First-principles data

Task: estimate the r2SCAN meta-GGA result for tetragonal Hf5Ru3 (#123).
Answer: density of states within about 0.4 eV of the Fermi level 0.681 states/eV per atom

Q: What does GGA-PBEsol give for Y2PdPtGa4Al8 (I4/mmm)?
A: The density of states within about 0.4 eV of the Fermi level is 0.237 states/eV per atom and the energy of mixing from YPdGa2Al4 and YPtGa2Al4 in the P4/mmm structure is 0.937 meV/atom.

Task: estimate the r2SCAN+D3(BJ)-ATM result for cadmium at the aluminum position (Cd_Al) in tetragonal TiMo5Al2 (#115) (sublattice concentration 1/8).
Answer: density of states within about 0.4 eV of the Fermi level 0.651 states/eV per atom

Q: What does r2SCAN meta-GGA give for La3Rh4Ga2 (C2/m)?
A: The density of states within about 0.4 eV of the Fermi level is 0.587 states/eV per atom.

Task: estimate the r2SCAN meta-GGA result for trigonal Pt3Ni4Ge4 (#156).
Answer: density of states within about 0.4 eV of the Fermi level 0.438 states/eV per atom

Task: estimate the optB88-vdW result for tetragonal MnFe4PdNi4 (#99).
Answer: density of states within about 0.4 eV of the Fermi level 0.983 states/eV per atom, spin polarisation near the Fermi level -23.23 % and largest spin moment on one atom 2.995 μB

Task: estimate the BEEF-vdW result for Hf8CN5 (P1).
Answer: density of states within about 0.4 eV of the Fermi level 0.474 states/eV per atom

Q: What does HSE06 hybrid DFT give for cubic Ag3Cd (#221)?
A: The density of states within about 0.4 eV of the Fermi level is 0.188 states/eV per atom.

Task: estimate the GGA-PBEsol result for a neutral native barium interstitial (Ba_i) in trigonal BaInTeO6 (#149) (27-atom supercell).
Answer: density of states within about 0.4 eV of the Fermi level 0.600 states/eV per atom

Task: estimate the HSE06 hybrid DFT result for neutral carbon at an interstitial site (C_i) in hexagonal BaMgAu (#187) (24-atom supercell).
Answer: density of states within about 0.4 eV of the Fermi level 0.538 states/eV per atom

Q: What does HSE06 hybrid DFT give for a neutral aluminum-site vacancy (V_Al) (next to 4 Al, 2 Mo, 6 Ni and 2 Ti) in orthorhombic TiMoNi2Al4 (#25) (32-atom supercell)?
A: The density of states within about 0.4 eV of the Fermi level is 0.434 states/eV per atom.

Q: What does GGA-PBEsol give for a neutral native indium interstitial (In_i) in orthorhombic Au12In3Bi (#38) (32-atom supercell)?
A: The density of states within about 0.4 eV of the Fermi level is 0.277 states/eV per atom.

Q: What does r2SCAN meta-GGA give for tetragonal Cr2Co5Ni (#139)?
A: The density of states within about 0.4 eV of the Fermi level is 1.285 states/eV per atom and the spin polarisation near the Fermi level is 11.83 %.

Task: estimate the GGA-PBEsol result for silver at the aluminum position (Ag_Al) (site 2 of 3) in orthorhombic MnAl6 (#63) (sublattice concentration 1/24).
Answer: density of states within about 0.4 eV of the Fermi level 0.407 states/eV per atom

Task: estimate the r2SCAN meta-GGA result for gold at the copper position (Au_Cu) (site 2 of 3) in orthorhombic AgCu7 (#69) (sublattice concentration 1/28).
Answer: density of states within about 0.4 eV of the Fermi level 0.284 states/eV per atom

Q: What does N12 give for indium at the silicon position (In_Si) (site 3 of 3) in tetragonal NbSi7C8 (#115) (sublattice concentration 1/14)?
A: The density of states within about 0.4 eV of the Fermi level is 0.196 states/eV per atom.

Task: estimate the DFT-LDA result for tetragonal TiRh.
Answer: density of states within about 0.4 eV of the Fermi level 1.190 states/eV per atom

Task: estimate the HSE06 hybrid DFT result for In substituting for Ag in Au2Ag (Fddd) (1 in 8).
Answer: density of states within about 0.4 eV of the Fermi level 0.232 states/eV per atom

Q: What does r2SCAN+SOC give for a neutral native germanium interstitial (Ge_i) in tetragonal CaRh2Ge2 (#139) (25-atom supercell)?
A: The density of states within about 0.4 eV of the Fermi level is 0.396 states/eV per atom.

Task: estimate the TM result for trigonal NbVP (#157).
Answer: density of states within about 0.4 eV of the Fermi level 0.641 states/eV per atom

Task: estimate the HISS result for a neutral fluorine-site vacancy (V_F) (site 3 of 3) in triclinic PdGaF6 (#2) (32-atom supercell).
Answer: density of states within about 0.4 eV of the Fermi level 0.271 states/eV per atom

Task: estimate the HSE06 hybrid DFT result for oxygen at the nitrogen position (O_N) in hexagonal Ti4InGeN2 (#187) (sublattice concentration 1/8).
Answer: density of states within about 0.4 eV of the Fermi level 0.445 states/eV per atom

Q: What does GGA-PBEsol give for the (100) face of orthorhombic Y3CuO (#63) (7.1-Å-thick slab)?
A: The density of states within about 0.4 eV of the Fermi level is 0.899 states/eV per atom.

Task: estimate the GGA-PBEsol result for Ni2AgZnF8 (Cmmm) (remark: not the ground state).
Answer: density of states within about 0.4 eV of the Fermi level 0.704 states/eV per atom, spin polarisation near the Fermi level -37.89 % and largest spin moment on one atom 1.657 μB